{"compound": "a-Al2O3 on a-InGaZnO4", "system": "Ga atom (bonded to 5 O at 1.86 to 2.00 Å; 2.7 Å from the defect's centre; 0.8 Å into the amorphous InGaZnO4 from the interface) at an O vacancy with added S (charge +6; 2.3 Å into the amorphous InGaZnO4 from the interface) in a stack", "method": "HSE06 ΔSCF", "remark": "atoms' shifts narrowly missed their lab check; one small model of the interface; includes a wider rearrangement of the stack; an unsure alignment; atoms move off their sites; the passivant doesn't stay bonded at the defect", "core-level Ga 2p binding-energy shift (relative to the mean line inside the amorphous InGaZnO4 without the defect) [eV]": 1.13}
{"compound": "cubic ordered Mg0.75Cd0.25Te", "space_group": "P-43m", "system": "Al_{i} defect, chemically ordered alloy", "method": "DD-RSH-CAM", "distance from the Al atom to its nearest neighbour, Te (charge +3) [Å]": 2.62, "distance from the Al atom to its nearest neighbour, Mg (charge +1) [Å]": 2.99, "distance from the Al atom to its nearest neighbour, Cd (charge -1) [Å]": 2.53}
{"compound": "conversion of adsorbed HCHO to adsorbed CH2 plus adsorbed oxygen on Ru(0001) covered beforehand by 2.9 TMM per nm²", "system": "1.02 nm² cell, tmm: trimethylenemethane", "method": "RPBE//rev-vdW-DF2", "remark": "any barrier to entering the layer is left out", "energy of the transition state relative to the gas-phase reactant [eV]": 1.32}
{"compound": "amorphous oxide with a metal composition of In:Ga:Zn = 2:1:2", "system": "In atom (bonded to 5 O at 2.09 to 2.23 Å), no defects, quench #6", "method": "HSE06 on r²SCAN geometries", "remark": "such values missed their lab check, which had only other elements; a learned potential made the glass", "quadrupole coupling C_Q of ¹¹⁵In [MHz]": 83}
{"compound": "O adsorbed on Al/Co-terminated CoAl(110)", "system": "oxygen overlayer of 4.4 atoms/nm² (3 per cell), most loosely bound atom at its most stable binding site, others left adsorbed", "method": "rev-vdW-DF2", "largest displacement of a host atom (in the cell, from all its O atoms together) [Å]": 0.33, "strain energy of the host lattice (in the cell, from all its O atoms together) [eV]": 0.88}
{"compound": "bare Rh(111)", "system": "surface Rh atom (bonded to 9 Rh, and to O of the adsorbate; 0.1 Å above the adsorbate-free surface's top heavy atom; one of 2 alike) beside reacted Cr(CO)6 (split into C4CrO4 (on Rh) and 2 × CO (on Rh)), coverage 1.01 per nm²", "method": "r²SCAN on r²SCAN+rVV10 geometries", "remark": "other products may be lower", "Bader charge of Rh (ground state) [e]": 0.14, "Bader charge of Rh (with the core hole, counting its charge) [e]": 0.00}
{"compound": "tetragonal SrTiO3", "space_group": "I4/mcm", "system": "Pt_{Ti} defect, charge -1, spin 1/2, about C1 symmetry, nucleus: O with 1 Ti at 1.79 Å, 1 Pt at 2.17 Å and 3 Sr at 2.54 to 2.77 Å, 2.17 Å from the atom with the most spin", "method": "HSE06", "remark": "some of the distortion may be the host's own", "principal ¹⁷O hyperfine value (smallest in size) [MHz]": -118, "principal ¹⁷O hyperfine value (middle in size) [MHz]": -118, "principal ¹⁷O hyperfine value (largest in size) [MHz]": -167, "core-polarization part of the isotropic ¹⁷O hyperfine coupling [MHz]": 12.4}
{"compound": "the product complex of the gas-phase ligand exchange SiF4 + Al(N(CH3)2)3 → SiF3N(CH3)2 + Al(N(CH3)2)2F", "system": "singlet", "method": "r²SCAN-D4//ωB97X-D3(BJ)", "remark": "not checked against measurements", "enthalpy at 298 K relative to the separated reactants [kJ/mol]": -151.3}